DFT results

Within r2SCAN+U shifted to the HSE06 gap, FeMn$_{3}$Ni$_{2}$O$_{24}$P$_{6}$ (P1, triclinic) is found to have a calculated onset above band gap of 0.12 eV, an onset of direct absorption at 10 per μm of 2.58 eV, a direct absorption at 589 nm of 0.00 per μm and an efficiency of an ideal solar cell 0.5 μm thick by direct absorption of 16.7 %. Within HSE06, BaAg$_{2}$Te$_{2}$ (barium silver telluride) (I4/mmm, tetragonal) is found to have a calculated least direct gap of 1.48 eV, a calculated band gap with spin-orbit coupling of 1.26 eV and a calculated least direct gap with spin-orbit coupling of 1.26 eV.